Computed values

Q: What does r²SCAN+rVV10 give for Cs2 Hg1 Te2 (Ibam)?
A: The magnetization M is 0.00 μB/atom.

Q: What does r²SCAN give for CsNb2HO5 (Pna21)?
A: The magnetization M is 0.00 μB/atom.

Q: What does r²SCAN give for Cr1 P2 (Pnnm)?
A: The magnetization M is 0.00 μB/atom.

Q: What does r²SCAN+U give for Fe1 Li2 O6 Tc1 (R3)?
A: The magnetization M is 0.00 μB/atom.